Task: estimate the LAK + Landauer transport result for interstitial F at the asymmetric 52.2° grain boundary (3 -4 0)/(2 -11 10) (Σ75) in fcc Cu (site ranked 21 of 62 from the most stable by a learned potential, 1.04 solute atoms per nm²) (remark: the same calculation in r2SCAN missed its lab check on pure metals' clean boundaries; the solute changed the boundary's structure; may depend on the cell's size).
Answer: excess specific resistance relative to the clean boundary 0.049 fΩ m², resistance–area product (RA) 0.251 fΩ m², mean electron reflectivity 22.6 % and conductance per area from the Landauer formula 0.9022 ×10¹⁵ S/m²